First-principles data

In2Mg2Sr2Ba [R-3m, rhombohedral] by PET-MAD-S 1.6 (machine-learned potential) -> elastic constant C44 16.86 GPa, isotropic Poisson ratio (VRH) 0.210, longitudinal sound speed in the polycrystalline material 3.349 km s⁻¹, transverse wave speed c_T in a polycrystalline solid 2.030 km s⁻¹, Debye temperature from elastic constants 202.9 K
Al6NiCu3Pt6 [I4mm, tetragonal] by PET-OMat-S (machine-learned potential) -> transverse wave speed c_T in a polycrystalline solid 2.095 km s⁻¹, Debye temperature from elastic constants 287.8 K
AlCuPtMn [F-43m, cubic], (110) surface plane, 6.4 Å thick film by PBEsol -> workfunction 4.68 eV
CaLaZnIn [F-43m] by PET-OMAD-S (machine-learned potential) -> E_form -0.43 eV per atom